amorphous In-Ga-O with In:Ga = 1:2, Ga atom (bonded to 5 O; 2.98 Å from the defect) at interstitial H (charge +1; as a hydroxyl; nearest metals Ga at 2.3 Å, Ga at 2.5 Å, Ga at 2.6 Å, In at 2.8 Å and In at 2.9 Å) / HSE06 on r2SCAN geometries (remark: such values missed their lab check; a learned potential made the glass) / nuclear quadrupole coupling constant C_Q of ⁷¹Ga: 15.2 MHz
Ga₂O₃ in the amorphous phase, Ga atom (bonded to 6 O at 1.91 to 2.30 Å), non-defective cell, melt-quench realization 7 / LAK on r2SCAN geometries (remark: such values missed their lab check; a learned potential made the glass; the sign means little, as η is near 1) / nuclear quadrupole coupling constant C_Q of ⁷¹Ga: 11.7 MHz
amorphous Ga-Zn-O with Ga:Zn = 5:1, Ga atom (bonded to 4 O at 1.82 to 1.92 Å), non-defective cell, melt-quench realization 5 / LAK on r2SCAN geometries (remark: such values missed their lab check; a learned potential made the glass) / nuclear quadrupole coupling constant C_Q of ⁷¹Ga: 19.1 MHz
amorphous Ga-Zn oxide (Ga:Zn = 2:1), Ga atom (bonded to 4 O at 1.83 to 1.87 Å), defect-free, quenched sample 7 / LAK on r2SCAN geometries (remark: such values missed their lab check; a learned potential made the glass) / nuclear quadrupole coupling constant C_Q of ⁷¹Ga: -13.0 MHz
amorphous In-Ga-Zn-O (In:Ga:Zn = 1:4:1), Ga atom (bonded to 4 O; 3.58 Å from the defect) (the lower in coupling of 2 such) at an O vacancy (charge +2; the missing O was bonded to 2 Ga and 2 Zn; nearest metals Ga at 2.0 Å, Zn at 2.4 Å, Ga at 2.8 Å, Zn at 2.9 Å and Zn at 3.3 Å) / HSE06 on r2SCAN geometries (remark: such values missed their lab check; a learned potential made the glass) / nuclear quadrupole coupling constant C_Q of ⁷¹Ga: 17.6 MHz
amorphous In-Ga-O with In:Ga = 1:5, Ga atom (bonded to 5 O; 3.59 Å from the defect) at interstitial H (charge -1; as H on metal; nearest metals Ga at 1.6 Å, In at 2.3 Å, Ga at 3.0 Å, In at 3.1 Å and Ga at 3.2 Å) / r2SCAN (remark: such values missed their lab check; a learned potential made the glass; usually not the lowest form at this charge) / nuclear quadrupole coupling constant C_Q of ⁷¹Ga: -12.9 MHz / asymmetry ηQ of the quadrupole coupling tensor: 0.60